Calculated properties

Formula	Symmetry	System	Functional	Tensile surface stress τ averaged over in-plane directions [N/m]
scandium digermanide (ScGe<sub>2</sub>)	Cmcm	(010)-oriented surface, terminated by a half layer of Ge over Sc	r2SCAN	-0.3